{"formula": "orthorhombic AlOCl", "sg": "Pmmn, no. 59", "xc": "r2SCAN+rVV10", "mass density [g/cc]": 2.95, "energy above the lowest-energy combination of other phases [meV per atom]": 5, "atomization energy per atom [eV/atom]": 5.33, "measured": "density 2.6 g/cm³ (powder, X-ray density, X-ray diffraction)"}